Computed values

formula & functional & remark & binding energy of the free neutral atom to the sheet (positive if bound) [eV] \\
\hline
intralayer interstitial Al in free-standing monolayer WSe$_{2}$ (2H phase) & HSE06 & the same atoms are lower as another defect; not checked against measurements & -1.02 \\